Computed values

Within LAK on r2SCAN geometries, a Zn atom (neighbours O at 1.86, 1.95, 1.99 and 2.15 Å; nearest metal In at 2.77 Å; 4.16 Å from the defect) at an O vacancy holding one H (charge 0; as H on metal; the missing O was bonded to 2 In and 1 Ga; nearest metals Ga at 1.7 Å, In at 1.9 Å, Ga at 3.3 Å, In at 3.4 Å and Zn at 3.7 Å) in low-density a-InGaZnO4 (ρ = 4.75 g/cm³) (remark: not checked against measurements; a learned potential made the glass; the isotropic part lacks core polarization; this form is never the stable one in HSE06) is found to have an isotropic part of the ⁶⁷Zn hyperfine interaction of 3.2 MHz, a smallest-magnitude principal value of the ⁶⁷Zn hyperfine tensor of 2.7 MHz, a principal value of A(⁶⁷Zn) with the second-largest magnitude of 3.2 MHz and a principal value of A(⁶⁷Zn) with the largest magnitude of 3.6 MHz.